DFT results

crystal, space group, system, theory, remark, result
rutile SnO2, P42/mnm, "C on O's site, charge -1, spin 1/2, about C2v symmetry, nucleus: O with 3 Sn at 1.99 to 2.12 Å, 2.72 Å from the atom with the most spin", HSE06, -, smallest-magnitude principal value of the ¹⁷O hyperfine tensor 4.55 MHz; ¹⁷O A-tensor eigenvalue of intermediate magnitude 8.12 MHz; largest-magnitude principal value of the ¹⁷O hyperfine tensor 9.23 MHz; core contribution to the ¹⁷O Fermi contact term 0.37 MHz
cubic W, "Im-3m, no. 229", "substitutional Sn on the W site at the 1/2⟨111⟩ 71° mixed dislocation, 1/2⟨111⟩(110) slip system, dislocation line along ⟨111⟩, one defect every 8.2 Å along the dislocation", r2SCAN on PBEsol geometries, this method missed its lab check, dislocation binding energy Eb (Eb > 0 means attraction) 1.31 eV
two-atom system of uncharged Si and W in free space, -, "lowest electronic state found, unrestricted calculation", scalar-relativistic r2SCAN, -, net unpaired electron count at an internuclear distance of 0.25 Å 0.00; net unpaired electron count at an internuclear distance of 0.3 Å 0.00; net unpaired electron count at an internuclear distance of 0.35 Å 0.00; net unpaired electron count at an internuclear distance of 0.4 Å 0.00; net unpaired electron count at an internuclear distance of 0.5 Å 0.00; net unpaired electron count at an internuclear distance of 0.6 Å 0.00
reaction Ir(Me-amd)* → Ir* + Me-amd* on Al/Ir-terminated IrAl(110), -, "Me-amd: N,N'-dimethylacetamidinate", harmonic transition-state theory on r2SCAN+rVV10//rev-vdW-DF2, the same calculation in rev-vdW-DF2 missed its lab check on barriers, "200 °C forward rate constant, log10(k/s⁻¹) 6.9; 300 °C forward rate constant, log10(k/s⁻¹) 7.6; 400 °C forward rate constant, log10(k/s⁻¹) 8.1; log10 of the reverse rate constant in s⁻¹ at 300 °C, per site at unit coverages 10.5"
gas-phase reaction Cr(Me-amd)3 → Cr(Me-amd)2 + Me-amd, -, "Me-amd: N,N'-dimethylacetamidinato", r2SCAN-D4//PBE0-D3(BJ), not checked against measurements, bond dissociation enthalpy at 298 K 290.5 kJ/mol
diamond cubic Si, Fd-3m, "C on Si's site next to interstitial H, charge +1, C3v symmetry, atom: the defect's C, with 1 H and 3 Si as neighbours", r²SCAN, -, "on-site force constant along the stiffest axis (all other atoms fixed) 32.7 eV/Å²; middle eigenvalue of the on-site force-constant matrix with all other atoms held fixed 15.9 eV/Å²; on-site IFC (softest axis, other atoms fixed) 15.7 eV/Å²"
subsurface interstitial Si under the Ir(111) surface, -, "1.7 Si atoms/nm², most stable site 2.15 to 4.3 Å deep", r2SCAN+rVV10 on rescaled rev-vdW-DF2 geometries, "the same calculation in rev-vdW-DF2 missed its lab check on pure metals; metastable, as a structure with a displaced host atom lies over 1 eV lower", "absorption energy (Si taken from solid Si, negative if exothermic) 3.44 eV; E − E(Si on surface) 4.85 eV"
Al adatom on fcc Al(100), -, "bulk-truncated surface, enlarged supercell with 175 sites", RPBE, the same calculation in r2SCAN missed its lab check, Em 0.35 eV
H interstitial defect near the Al2O3–GaN(0001) interface, -, "GaN side of interface 1 ((0001) Ga face, adjoining Al2O3), distance 2.5 Å, bonded neighbors 1 N for charge +1 and 2 Ga for charge -1", HISS, one site in one model; a metastable level in HSE06; the same calculation in HSE06 missed its lab check, thermodynamic charge-state transition energy (0/-1) from the valence band top of GaN 2.19 eV
am-InGaZnO4, -, "Zn atom (bonded to 5 O at 1.94 to 2.24 Å), non-defective cell, melt-quench realization 6", LAK on r2SCAN geometries, such values missed their lab check; a learned potential made the glass, electric quadrupole interaction constant C_Q(⁶⁷Zn) -20.0 MHz
wurtzite GaN with B on 8.33% of the cation sites, -, "(0001) film at -2% biaxial strain, one quasi-random Ga44B4N48 cell", r²SCAN, not checked against measurements, "open-circuit LA velocity along c, vL^D 8.42 km/s"
fragmentation pathway [VOCl3]⁺ → VOCl2 + [Cl]⁺ (gas phase), -, -, ωB97M-V//ωB97X-D3(BJ), "not checked against measurements; unsure, as CCSD(T) disagrees", energy of dissociation at 0 K 4.46 eV